First-principles data

| Compound | Space group | System | Method | Remark | Result |
|---|---|---|---|---|---|
| trigonal Ga₃Pd₂ | P3̄m1 | in the unit cell of Pd₂Al₃ | r2SCAN | - | frequency of the lowest Γ-point optical mode (negative values denote imaginary frequencies) 99.54 cm-1 |
| Ga6AlN7 | R3m | - | r2SCAN+D4 | doubtful: it includes the strain energy of another functional's geometry | formation energy per atom -0.85 eV atom⁻¹ |
| monoclinic Sc₆P₃TeSe₂ | C2/m | - | r2SCAN | - | frequency of the lowest Γ-point optical mode (negative values denote imaginary frequencies) 109.9 cm-1 |
| trigonal HgMgTe₂ | P3m1 | under 4 GPa | SG4 | - | volume 31.1 Å^3/atom |